Q: What does r²SCAN give for Pd6CuAg2 (C2/m)?
A: The average Bader charge of Pd is -0.09 e, the average Bader charge of Cu is 0.30 e and the average Bader charge of Ag is 0.12 e.

Task: estimate the r²SCAN result for NbPt14Rh (P4/mmm).
Answer: average Bader charge of Nb 1.76 e, average Bader charge of Rh 0.29 e and average Bader charge of Pt -0.15 e

Task: estimate the r2SCAN+rVV10 result for CsYbSe2 (P63/mmc).
Answer: average Bader charge of Cs 0.77 e, average Bader charge of Yb 1.78 e and average Bader charge of Se -1.27 e

Task: estimate the r2SCAN+U result for CoTiF6 (C2/m).
Answer: average Bader charge of Co 1.62 e, average Bader charge of Ti 2.61 e and average Bader charge of F -0.70 e